Formula, Space group, Functional, Remark, Result, experiment
MgBeSe2, "P2/m, no. 10", r2SCAN+rVV10, -, theoretical smallest valence-to-conduction band separation at the same k-point 2.93 eV, -
La5Ti4OsO18, "R3, no. 146", r2SCAN+U, -, theoretical smallest valence-to-conduction band separation at the same k-point 1.10 eV, -
ZrAuIn, "F-43m, no. 216", r²SCAN, -, theoretical smallest valence-to-conduction band separation at the same k-point 0.77 eV, -
LiAlH4, "Pnc2, no. 30", HSE, -, theoretical smallest valence-to-conduction band separation at the same k-point 5.35 eV, -
MgCr2S4, Fd-3m, HSE, -, theoretical smallest valence-to-conduction band separation at the same k-point 2.87 eV, -
BiCu2InTe4, "P1, no. 1", r2SCAN+rVV10, -, theoretical smallest valence-to-conduction band separation at the same k-point 0.11 eV, -
AgHf2O3(BO3), "C2/c, no. 15", r²SCAN, -, theoretical smallest valence-to-conduction band separation at the same k-point 2.08 eV, -
La3YO6, R-3, HSE, -, theoretical smallest valence-to-conduction band separation at the same k-point 5.38 eV; theoretical band gap with SOC 5.37 eV, -
Nd2O3, "I4/mmm, no. 139", r²SCAN, 4f levels left out, theoretical smallest valence-to-conduction band separation at the same k-point 3.15 eV, "Nd2O3 (C-form, Ia-3): optical gap = 4.0 eV (film, 298 K, UV absorption edge)"
Cs3Ba2Be3F13, "P6_3/m, no. 176", HSE, -, theoretical smallest valence-to-conduction band separation at the same k-point 7.75 eV, -
Li3CaCuTe3, "R3m, no. 160", HSE, -, theoretical smallest valence-to-conduction band separation at the same k-point 2.77 eV, -
NiFe2SiO6, "P-3, no. 147", r2SCAN+U, -, theoretical smallest valence-to-conduction band separation at the same k-point 2.00 eV, -